r2SCAN+rVV10 predicts that monoclinic ThGeF8 (space group No. 8) has a bulk modulus K of 34 GPa.

r2SCAN+rVV10 predicts that cubic KCs2Sb (space group No. 225) has a magnetic moment per atom of 0.00 μB per atom.